RPBE on rescaled r2SCAN geometries predicts that B trapped at a vacancy of Ru in RuSi in Pm-3m (remark: not checked against measurements) has a base-10 logarithm of the number of vacancies per host atom needed to bind half of the boron atoms at 100 °C of -10.0, a base-10 logarithm of the number of vacancies per host atom needed to bind half of the boron atoms at 400 °C of -6.1 and a base-10 logarithm of the number of vacancies per host atom needed to bind half of the boron atoms at 800 °C of -4.3.

RPBE on rescaled r2SCAN geometries gives B trapped at a vacancy of Ni in Ni3Al in Pm-3m (remark: not checked against measurements; run without spin, though r2SCAN would give the crystal moments) a base-10 logarithm of the number of vacancies per host atom needed to bind half of the boron atoms at 100 °C of -4.8, a base-10 logarithm of the number of vacancies per host atom needed to bind half of the boron atoms at 400 °C of -3.2 and a base-10 logarithm of the number of vacancies per host atom needed to bind half of the boron atoms at 800 °C of -2.5.